DFT results

We ran OFR2 on C substituting for N (site 7 of 8) in ZrTa4Nb3N8 in P3m1 (4.17% C) and found that its density of states within about 0.4 eV of the Fermi energy is 0.271 states/eV per atom.

We ran PBEsol on Co substituting for Pt (site 1 of 2) in Ti6Pt7Al16 in Fm-3m (1 in 7) and found that its density of states within about 0.4 eV of the Fermi energy is 0.358 states/eV per atom.

We ran r2SCAN on iron on the platinum site (site 2 of 2) in Co4Pt3Pd in P4/mmm (16.7% Fe doping) and found that its density of states within about 0.4 eV of the Fermi energy is 0.774 states/eV per atom, its degree of spin polarisation around EF is -64.38 %, its total spin magnetic moment of the cell is 21.86 μ_B and its maximum local spin moment is 3.129 μ_B.

When Cd substituting for Cu in Cu2Cr3TaS8 in P2/m (1 in 4) is calculated with N12 (remark: not the ground state), the density of states within about 0.4 eV of the Fermi energy is 0.185 states/eV per atom, the degree of spin polarisation around EF is -39.81 %, the total spin magnetic moment of the cell is 17 μ_B and the maximum local spin moment is 2.794 μ_B.

We ran LDA on yttrium on the calcium site in CaCo4P2 in P42/mnm (1/4 substitution) and found that its density of states within about 0.4 eV of the Fermi energy is 1.012 states/eV per atom.

We ran LDA on tellurium on the phosphorus site in Ta4CoP in I422 (1/4 substitution) and found that its density of states within about 0.4 eV of the Fermi energy is 0.699 states/eV per atom.

We ran HSE06 on a neutral tellurium-on-hafnium antisite in HfZrCTe in P-3m1 (32-atom supercell) and found that its density of states within about 0.4 eV of the Fermi energy is 0.230 states/eV per atom.

We ran vdW-DF2 on Cr3Si-type Mo3Sn and found that its density of states within about 0.4 eV of the Fermi energy is 0.662 states/eV per atom.

When yttrium on the strontium site (16-fold site) in Sr3Ag11 in C2/m (1/6 substitution) is calculated with HSE12s, the density of states within about 0.4 eV of the Fermi energy is 0.334 states/eV per atom.

When Ni2AuZn in P4/mmm is calculated with PBEsol, the density of states within about 0.4 eV of the Fermi energy is 1.015 states/eV per atom, the degree of spin polarisation around EF is -27.38 % and the maximum local spin moment is 0.263 μ_B.

We ran PBEsol on niobium on the tantalum site in TaW2Mo in P4/mmm (1/8 substitution) and found that its density of states within about 0.4 eV of the Fermi energy is 0.435 states/eV per atom.

When a neutral platinum-on-selenium antisite (site 4 of 6) in Hf4PtSe6Te4 in P3m1 (45-atom supercell) is calculated with r2SCAN+SOC, the density of states within about 0.4 eV of the Fermi energy is 0.162 states/eV per atom.

We ran AM05 on Sr6Sb3O2 in I4/mmm and found that its density of states within about 0.4 eV of the Fermi energy is 0.569 states/eV per atom.

We ran PBEsol on MnAu3Cu4 in Pmma and found that its density of states within about 0.4 eV of the Fermi energy is 0.390 states/eV per atom, its degree of spin polarisation around EF is -25.39 % and its maximum local spin moment is 3.794 μ_B.

We ran MS1 on Ti2Sn3Se10 in C2/m and found that its density of states within about 0.4 eV of the Fermi energy is 0.339 states/eV per atom.

We ran r2SCAN on Ru substituting for Co in TiMnCo4 in F-43m (1 in 16) (remark: doubtful) and found that its density of states within about 0.4 eV of the Fermi energy is 0.860 states/eV per atom, its degree of spin polarisation around EF is -52.82 %, its total spin magnetic moment of the cell is 36.73 μ_B and its maximum local spin moment is 3.806 μ_B.